DFT results

1. wurtzite InP [P63mc], Ge substituting for P, 1 in 18: r²SCAN+SOC (remark: doubtful: it includes the strain energy of another functional's geometry) substitution energy 1.73 eV
2. V4MoAl [#123], substitutional zinc impurity at the aluminum site (Zn_Al), 1 in every 4 substituted: DFT-PBEsol substitution energy 0.51 eV
3. SnGeBi4Te8, substitutional zirconium impurity at the bismuth site (ZrBi) (site 2 of 2) in a sheet, 1 in every 8 substituted: PET-MAD-S 1.6+D3(BJ) (machine-learned potential) substitution energy -1.92 eV
4. H6AsNO4 [#122], substitutional phosphorus impurity at the nitrogen site (PN), 1 in every 4 substituted: r²SCAN+D3(BJ)-ATM substitution energy 3.23 eV
5. Ba2Ag [#157], substitutional palladium impurity at the silver site (PdAg) (site 1 of 2), 1 in every 9 substituted: r²SCAN+SOC (remark: doubtful: it includes the strain energy of another functional's geometry) substitution energy -0.80 eV
6. Ga2AsSb [#31], substitutional germanium impurity at the gallium site (GeGa) (site 3 of 4), 1 in every 16 substituted: DFT-PBEsol (remark: doubtful) substitution energy 1.01 eV
7. strontium yttrate (SrY2O4) [#227], substitutional lutetium impurity at the yttrium site (LuY), 1 in every 8 substituted: vdW-DF (remark: doubtful: it includes the strain energy of another functional's geometry) substitution energy 0.22 eV
8. SrCu2Si2 [I4/mmm], Ag substituting for Cu, 1 in 10: r²SCAN+D3(BJ)-ATM+SOC substitution energy 0.36 eV
9. TaIr [#51], substitutional copper impurity at the iridium site (CuIr) (site 1 of 2), 1 in every 12 substituted: r²SCAN+rVV10 substitution energy 1.53 eV
10. SrTiSi2O7 [#63], substitutional antimony impurity at the silicon site (SbSi), 1 in every 8 substituted: DFT-r2SCAN substitution energy 6.66 eV
11. Zn2SeTe [#25], substitutional chlorine impurity at the selenium site (ClSe) (site 2 of 2), 1 in every 6 substituted: DFT-PBEsol substitution energy 1.11 eV
12. Ag4CdGe2S7 [#9], substitutional zinc impurity at the germanium site (ZnGe) (site 2 of 2), 1 in every 4 substituted: PET-OMat-S (machine-learned potential) substitution energy 0.54 eV
13. CaZnF5 [C2/c], Cd substituting for Zn, 1 in 4: DFT-PBEsol substitution energy 0.80 eV
14. Nb4VRu [#123], substitutional palladium impurity at the ruthenium site (Pd_Ru), 1 in every 4 substituted: DFT-r2SCAN substitution energy 0.73 eV
15. Nb3Au2 [#139], substitutional zinc impurity at the gold site (ZnAu), 1 in every 10 substituted: r²SCAN+D3(BJ)-ATM+SOC substitution energy 0.26 eV
16. ScIn2Hf4N7 [#12], substitutional aluminum impurity at the indium site (AlIn), 1 in every 4 substituted: MACE-MPA-0 (machine-learned potential) substitution energy -2.58 eV
17. Zr2ZnSi [#5], substitutional hafnium impurity at the zirconium site (HfZr) (next to 3 Si and 4 Zn), 1 in every 14 substituted: r²SCAN+rVV10 substitution energy 0.18 eV
18. InAl2B2As5 [#8], substitutional cadmium impurity at the aluminum site (CdAl) (site 2 of 2), 1 in every 6 substituted: DFT-r2SCAN substitution energy 1.57 eV
19. Ca2MgCu4Si3 [C222], La substituting for Ca, 1 in 6: DFT-HSE06 substitution energy -1.05 eV
20. MAX-phase chromium aluminium carbide, substitutional tantalum impurity at the chromium site (TaCr), 1 in every 16 substituted: DFT (LDA) (remark: doubtful: it includes the strain energy of another functional's geometry) substitution energy 0.60 eV
21. Sr3Ag9In2 [C2/m], Ca substituting for Sr (18-fold site), 1 in 6: PET-OMAD-S (machine-learned potential) substitution energy 0.24 eV
22. ZrNbNO3 [#4], substitutional hafnium impurity at the zirconium site (HfZr), 1 in every 4 substituted: r²SCAN+D3(BJ)-ATM (remark: doubtful: it includes the strain energy of another functional's geometry) substitution energy -0.17 eV
23. Hf2Zr2Al3 [#191], substitutional tantalum impurity at the zirconium site (TaZr), 1 in every 12 substituted: PET-MAD-S 1.6 (machine-learned potential) substitution energy 0.74 eV
24. Hf2Zr2NbN5 [#107], substitutional carbon impurity at the nitrogen site (CN) (next to 4 Hf and 2 Zr), 1 in every 25 substituted: DFT-HSE06 substitution energy 1.18 eV
25. Nb3Mo13 [#38], substitutional manganese impurity at the molybdenum site (MnMo) (site 6 of 7), 1 in every 26 substituted: r²SCAN+rVV10 substitution energy 0.93 eV
26. Sn2TiO4 [#135], substitutional iridium impurity at the tin site (IrSn), 1 in every 8 substituted: DFT-r2SCAN substitution energy 4.44 eV
27. AuAgS4 [P2/c], Se substituting for S (site 1 of 2), 1 in 16: DFT-HSE06 (remark: doubtful: it includes the strain energy of another functional's geometry) substitution energy -0.07 eV
28. In2Ge2O7 [Fd-3m], Y substituting for In, 1 in 8: MACE-MPA-0 (machine-learned potential) substitution energy -5.39 eV
29. SnSi7C8 [#5], substitutional germanium impurity at the carbon site (GeC) (site 1 of 4), 1 in every 24 substituted: AM05 (remark: doubtful: it includes the strain energy of another functional's geometry) substitution energy 3.18 eV
30. ScHfMn4 [#216], substitutional rhenium impurity at the manganese site (ReMn), 1 in every 16 substituted: DFT-PBEsol substitution energy -0.20 eV
31. Rh3CuAl4 [#47], substitutional nickel impurity at the copper site (NiCu), 1 in every 4 substituted: r²SCAN+rVV10 substitution energy -0.70 eV
32. Ti3Sn [Pm-3m], Bi substituting for Sn, 1 in 8: DFT-r2SCAN substitution energy 0.72 eV